Within r²SCAN+rVV10, a neutral Ni vacancy defect in Cu₃NiSc₄ (space group P4/mmm, #123) (32-atom cell, μ_i = μ_i(pure element)) is found to have a defect formation enthalpy ΔH_f of 1.4 eV. Within PBEsol, a neutral Ba vacancy defect in Al₂PtBa (space group Cmcm, #63) (32-atom cell, μ_i = μ_i(pure element)) is found to have a defect formation enthalpy ΔH_f of 2.6 eV. Within r2SCAN, a neutral Cd vacancy (site 1 of 5) in Cd5ZnS3Se3 (space group P3m1) (36-atom cell, from the pure elements) is found to have a defect formation enthalpy ΔH_f of 4.2 eV. Within HSE06, a neutral Ag-on-Au antisite (5-fold site) in AgAu₃La₂Si₄ (space group P4̄m2, #115) (30-atom cell, μ_i = μ_i(pure element)) (remark: doubtful: it includes the strain energy of another functional's geometry) is found to have a defect formation enthalpy ΔH_f of 1.0 eV. A neutral P vacancy defect (5-fold site) in Rh₇Sc₃P₄ (space group C2/m, #12) (28-atom cell, μ_i = μ_i(pure element)) was studied in vdW-DF-C09 (remark: doubtful: it includes the strain energy of another functional's geometry), where its defect formation enthalpy ΔH_f equals 3.7 eV. A neutral C interstitial in trigonal barium silicide (Si-rich case, periodic cell with 27 atoms) was studied in PET-OMat-S (machine-learned potential), where its defect formation enthalpy ΔH_f equals 2.3 eV. Within PET-OMat-S (machine-learned potential), a neutral W vacancy defect (site 1 of 2) in W₃Ti₂N₅ (space group P6̄m2, #187) (40-atom cell, μ_i = μ_i(pure element)) is found to have a defect formation enthalpy ΔH_f of 2.1 eV. Within MACE-MPA-0 (machine-learned potential), a neutral H interstitial in cubic antiperovskite rubidium auride oxide (40-atom cell, μ_i = μ_i(pure element)) is found to have a defect formation enthalpy ΔH_f of 0.5 eV. Within LDA, a neutral Sn-on-Ge antisite (next to 5 S and 1 Se) in Sn₈Ge₂S₉Se (space group P1, #1) (40-atom cell, μ_i = μ_i(pure element)) (remark: doubtful: it includes the strain energy of another functional's geometry) is found to have a defect formation enthalpy ΔH_f of -0.4 eV. Within r²SCAN+D3(BJ), a neutral Se vacancy defect (site 6 of 7) in Pt₂V₂SSe₇ (space group Pm, #6) (24-atom cell, μ_i = μ_i(pure element)) is found to have a defect formation enthalpy ΔH_f of 1.3 eV. Within optB88-vdW, a neutral Ti vacancy (site 3 of 4) in Ti8ZnSb2 (space group P-1) (33-atom cell, from the pure elements) (remark: doubtful: it includes the strain energy of another functional's geometry) is found to have a defect formation enthalpy ΔH_f of 1.3 eV. A neutral Ga vacancy defect (site 2 of 2) in Al₂Ga₃Sc₃N₈ (space group Cmm2, #35) (32-atom cell, μ_i = μ_i(pure element)) was studied in SOGGA (remark: doubtful: it includes the strain energy of another functional's geometry), where its defect formation enthalpy ΔH_f equals 7.5 eV. A neutral Ag vacancy (next to 2 Ag, 6 Hf and 3 Zn) in HfAgZn (space group P-62m) (27-atom cell, from the pure elements) was studied in r2SCAN, where its defect formation enthalpy ΔH_f equals 1.4 eV. Within r²SCAN+rVV10, a neutral B interstitial in Sr3NiAg (space group P-1) (30-atom cell, from the pure elements) is found to have a defect formation enthalpy ΔH_f of -0.2 eV. Within PET-OMat-S (machine-learned potential), a neutral Se-on-S antisite (next to 4 Cd) in HgCd₄S₂Se₃ (space group P1, #1) (30-atom cell, μ_i = μ_i(pure element)) is found to have a defect formation enthalpy ΔH_f of 0.0 eV. A neutral Ir-on-Pt antisite in IrPt3 (space group Pm-3m) (32-atom cell, Ir-rich) was studied in r2SCAN, where its defect formation enthalpy ΔH_f equals 0.2 eV. Within PBEsol, a neutral Ba vacancy defect (site 4 of 4) in AlAu₃Ba₄ (space group Pmm2, #25) (32-atom cell, μ_i = μ_i(pure element)) is found to have a defect formation enthalpy ΔH_f of 1.9 eV. A neutral O vacancy defect (site 4 of 5) in NbTaY₆O₁₄ (space group C2/m, #12) (44-atom cell, μ_i = μ_i(pure element)) was studied in r2SCAN, where its defect formation enthalpy ΔH_f equals 7.1 eV. Within PBEsol, a neutral Zn-on-Co antisite in ZnCoZr₂ (space group P4/mmm, #123) (32-atom cell, μ_i = μ_i(pure element)) is found to have a defect formation enthalpy ΔH_f of 0.1 eV. A neutral Ta-on-Ge antisite (site 1 of 2) in YGe₂TaO₈ (space group I4̄, #82) (24-atom cell, μ_i = μ_i(pure element)) was studied in MACE-MPA-0+D3(BJ) (machine-learned potential), where its defect formation enthalpy ΔH_f equals -3.7 eV. A neutral Cs vacancy in Cs2SnHg2Te4 (space group P-1) (36-atom cell, from the pure elements) was studied in PBEsol, where its defect formation enthalpy ΔH_f equals 2.5 eV. The neutral Hg self-interstitial in Zn₃HgCd₂S₆ (space group Pm, #6) (24-atom cell, μ_i = μ_i(pure element)) was studied in PET-MAD-S 1.6 (machine-learned potential), where its defect formation enthalpy ΔH_f equals 2.8 eV. Within PBEsol, a neutral Au vacancy in HfAuAl (space group F-43m) (48-atom cell, from the pure elements) is found to have a defect formation enthalpy ΔH_f of 3.6 eV. Within r²SCAN+SOC, a neutral Ru-on-Cu antisite (site 2 of 4) in RuNiCu4Al6 (space group P4mm) (48-atom cell, from the pure elements) (remark: doubtful: it includes the strain energy of another functional's geometry) is found to have a defect formation enthalpy ΔH_f of -1.9 eV.